{"formula": "tetragonal NaLi2BrI2", "sg": "I4/mmm", "xc": "r2SCAN", "maximum phonon frequency at Γ (simulation cell) [cm^-1]": 179.9}
{"formula": "ZnS", "sg": "P3m1", "lab value": "ZnS (zincblende, F-43m): band gap 3.8 eV (direct)", "xc": "LC-ωPBE", "computed direct gap Eg,dir [eV]": 8.384}
{"formula": "trigonal Mg6IrAg2", "sg": "P-3m1", "xc": "LAK", "density of states N(E) averaged over approximately EF ± 0.2 eV [states/eV per atom]": 0.360}
{"formula": "orthorhombic MgHg2SSe2", "sg": "Cmc21", "xc": "PBEsol", "mean atomic volume [A^3/atom]": 26.6}
{"formula": "cubic AgBC4N4", "sg": "P-43m", "case": "uniaxially strained by +1.5% along [111]", "xc": "LDA", "strain energy per atom [meV per atom]": 0.172, "uniaxial stress σ (positive in tension) [GPa]": 0.187}
{"formula": "tetragonal BaNiZnAl2", "sg": "I4mm", "xc": "PBEsol+DMFT", "largest screened d-shell local moment in the paramagnetic phase [Bohr magnetons]": 0.059, "largest unscreened (instantaneous) d-shell local moment [Bohr magnetons]": 0.928, "effective mass enhancement": 1.081}
{"formula": "AuZnIn", "sg": "F-43m", "xc": "SG4", "mean atomic volume [A^3/atom]": 20.5}
{"formula": "monoclinic Ge3HfO8", "sg": "C2/m", "xc": "PBEsol", "mean atomic volume [A^3/atom]": 10.1}
{"formula": "MgZr3C", "sg": "Pm-3m", "xc": "MACE-MPA-0 (machine-learned potential)", "lowest optical phonon frequency at Γ (imaginary shown as negative) [cm^-1]": 125.0}
{"formula": "tetragonal FeCo2Sb", "sg": "I4/mmm", "xc": "SevenNet-l3i5 (machine-learned potential)", "incompressibility [GPa]": 161}
{"formula": "monoclinic Ag2Al", "sg": "Cm", "xc": "WC", "computed band-gap energy [eV]": 0.00}
{"formula": "Ag10PtAu", "sg": "Fmmm", "case": "+3% biaxial strain in the (100) plane", "xc": "r2SCAN+SOC", "density of states N(E) averaged over approximately EF ± 0.4 eV [states/eV per atom]": 0.280}